Computed values

With HSE06, we obtain for a neutral Ba vacancy in BaPtAl6 [P4/mmm] (32-atom cell, from the pure elements) (remark: doubtful: it includes the strain energy of another functional's geometry) a formation energy of 3.26 eV.

Calculations on Hf3 S1 Te5 [P3m1] with rVV10 yield a density of states within about 0.4 eV of the Fermi level of 0.251 states/eV per atom.

Calculations on neutral interstitial Ga (Ga_{i}) in Ga1 Pd2 Sr1 Zn1 [I-4m2] (25-atom host supercell) with r²SCAN yield a density of states within about 0.4 eV of the Fermi level of 0.423 states/eV per atom.

With r²SCAN, we obtain for the (110) facet of Fe1 Ir1 Rh1 Sc1 [F-43m] (thickness t = 4.4 Å) a density of states within about 0.2 eV of the Fermi level of 0.619 states/eV per atom, a spin polarisation near the Fermi level of -9.75 % and a largest spin moment on one atom of 3.354 μB.